Simulation summary

Formula; Space group; System; Theory; Remark; Result
alpha-aluminum(III) oxide; R3̄c; complex of a substitutional C impurity at the Al site and a substitutional N impurity at the O site (CAl–NO), charge -1, spin 1/2, about C1 symmetry, nucleus: Al with 6 O at 1.75 to 2.12 Å, 3.15 Å from the atom with the most spin; r2SCAN on HSE06 geometries; this charge is never the stable one; "²⁷Al nuclear quadrupole coupling constant (NQCC) -7.89 MHz; spin density integrated over the atom's Voronoi cell 0.007 electrons"
wurtzite aluminium nitride; -; substitutional P impurity at the Al site (PAl), charge -1, spin 1/2, about Cs symmetry, nucleus: Al with 4 N at 1.88 to 1.90 Å, 5.03 Å from the atom with the most spin, mean of 2 alike; HSE06; this charge is never the stable one; "²⁷Al nuclear quadrupole coupling constant (NQCC) 1.60 MHz; quadrupolar asymmetry parameter η_Q 0.48; spin density integrated over the atom's Voronoi cell 0.003 electrons; local s-channel spin population (PAW-sphere projection) 0.001 electrons; spin-up minus spin-down p occupation in the atom's PAW sphere 0.001 electrons"